Calculated properties

Calculations on Cd1 F6 Pb1 (No. 148) with r2SCAN yield a mass per unit volume of 7.422 g/cm3, an average nearest-neighbor distance ⟨dNN⟩ of 2.143 Å, an a of 6.832 Å, a lattice parameter c of 7.199 Å and an average Cd-site bond length (12 nearest neighbors) of 2.611 Å.

With HSE06, we obtain for Ag3 Al5 (No. 8) a density of states N(E) averaged over approximately EF ± 0.2 eV of 0.232 states/eV per atom.

Calculations on Ag1 Co8 Ni1 (No. 156) with EAM (force field) yield a cell volume per atom of 12 Å^3/atom.

With PBEsol, we obtain for TiTe3 (P4/mmm) (+2% biaxial strain in the (110) plane) a density of states N(E) averaged over approximately EF ± 0.2 eV of 1.000 states/eV per atom, a mean carrier speed at the Fermi energy of 4.200 10⁵ m/s, a spin polarization near EF of 65.21 %, a maximum spin magnetic moment on a single atom of 1.509 μ_B, an E_strain of 9.724 meV atom⁻¹ and a mean in-plane stress σ∥ (positive = tensile) of 2.729 GPa.

With r2SCAN+D3(BJ)-ATM, we obtain for anti-La2O3-type Mg3N2 a cell volume per atom of 11 Å^3/atom.

With OFR2, we obtain for Ag4 Ir5 (No. 139) a density of states N(E) averaged over approximately EF ± 0.2 eV of 0.724 states/eV per atom.

Calculations on Mn2CoPtNi2 (P4mm) with PET-OMat-S (machine-learned potential) (remark: without LO-TO splitting) yield a highest Γ-point phonon frequency of 254 cm⁻¹.

Calculations on In2Ga2P3As (Pm) (+1.5% biaxial strain in the (001) plane, other dimensions held) with r2SCAN yield a mh* (harmonic average over directions) of 0.155 m₀, an E_strain of 5.112 meV atom⁻¹ and a mean in-plane stress σ∥ (positive = tensile) of 2.365 GPa.

Calculations on S3 Sb4 (No. 166) (-0.5% biaxial strain parallel to (0001)) with MS-B86bl yield a density of states N(E) averaged over approximately EF ± 0.4 eV of 0.112 states/eV per atom.

With PBEsol, we obtain for La2 Mg1 O6 Si1 (No. 148) an average electron effective mass of 0.96 m₀.

Calculations on SbSe2 (C2) with HSE06+D3 yield a computed Eg (direct) of 1.394 eV.

With PBEsol, we obtain for Ni1 Ru7 W2 (No. 156) a cell volume per atom of 14 Å^3/atom.